First-principles data

2H-WSe2, 2H polytype, at the measured lattice
functional: r²SCAN
maximum phonon frequency (120-site supercell, no LO-TO splitting): 313 cm-1

CuAu-type In0.5Ga0.5As, In and Ga in alternate (001) planes (the real alloy is mostly random)
functional: r²SCAN
maximum phonon frequency (216-site supercell, no LO-TO splitting): 267 cm-1

tungstenite (WS2) in P63/mmc, 2H polytype, at the measured lattice
functional: r²SCAN
maximum phonon frequency (120-site supercell, no LO-TO splitting): 449 cm-1